First-principles data

Ru2CoCu2Al5 (P4mm), neutral Al-on-Ru antisite (next to 8 Al, 1 Co and 5 Ru), 40-atom cell
functional: r²SCAN
electronic DOS in a window of about ±0.4 eV centered on the Fermi energy: 0.237 states/eV per atom
spin polarisation in the vicinity of the Fermi level: 10.12 %
net spin magnetisation per cell: 1.978 Bohr magnetons
maximum spin magnetic moment on a single atom: 0.860 Bohr magnetons

Pd₄Ni₂Ge₂Si (#38), neutral vacant silicon site, 36-site supercell
functional: optB86b-vdW
electronic DOS in a window of about ±0.4 eV centered on the Fermi energy: 0.417 states/eV per atom

L12 Pt₃Sn (#221), gold atom occupying a platinum lattice site, 8.33% Au substitution
functional: HSE
electronic DOS in a window of about ±0.4 eV centered on the Fermi energy: 0.195 states/eV per atom

TiPd₂ (#139), tin atom occupying a titanium lattice site, 1 in every 9 substituted
functional: optB88-vdW
electronic DOS in a window of about ±0.4 eV centered on the Fermi energy: 0.625 states/eV per atom

TaFePt₁₄ (#123)
functional: vdW-DF2
electronic DOS in a window of about ±0.4 eV centered on the Fermi energy: 1.057 states/eV per atom
spin polarisation in the vicinity of the Fermi level: -5.08 %
maximum spin magnetic moment on a single atom: 3.043 Bohr magnetons

V6SnGe (Pm-3)
functional: vdW-DF3-opt1
electronic DOS in a window of about ±0.4 eV centered on the Fermi energy: 1.347 states/eV per atom

Mg14NbCu (P-6m2), neutral H interstitial, 48-atom cell
functional: r²SCAN
electronic DOS in a window of about ±0.4 eV centered on the Fermi energy: 0.432 states/eV per atom

TiV (#129), niobium atom occupying a titanium lattice site, 1 in every 16 substituted
functional: HSE03
electronic DOS in a window of about ±0.4 eV centered on the Fermi energy: 1.083 states/eV per atom